Simulation summary

1. BiSc4Sb3Te4 (space group I4mm): DFT-r2SCAN cell volume per atom 27.9 Å^3/atom
2. TlBaO6I (space group P312): SevenNet-0+D3(BJ) (machine-learned potential) cell volume per atom 16.8 Å^3/atom
3. SrHfIrAl (space group F-43m): vdW-DF3-opt1 cell volume per atom 18.9 Å^3/atom
4. CoN (space group F-43m), [110] axis strained uniaxially by -3%: PET-OMAD-S (machine-learned potential) cell volume per atom 9.2 Å^3/atom
5. InScDy2O (space group P4/mmm): HSEsol cell volume per atom 19.9 Å^3/atom
6. TiV (space group Pm-3m): DFT-r2SCAN (remark: not the ground state; doubtful) cell volume per atom 15.2 Å^3/atom
7. ordered Cd0.25Zn0.75Te0.75Se0.25 (space group Pmm2): DFT-HSE06 cell volume per atom 28.9 Å^3/atom
8. ordered K2NaAs0.5Sb0.5 (space group P-6m2): DFT-HSE06 cell volume per atom 35.2 Å^3/atom
9. ordered Ga0.6Al0.4Bi (space group C2): DFT-PBEsol cell volume per atom 31.9 Å^3/atom
10. WRu3O8 (space group Immm): HISS cell volume per atom 10.6 Å^3/atom
11. Ta2Si (space group P-3m1), (10-10)-plane biaxial strain: -3%: DFT-r2SCAN cell volume per atom 17.2 Å^3/atom
12. BiSc2KO6 (space group R3), pressure: 8 GPa: DFT-HSE06 cell volume per atom 12.7 Å^3/atom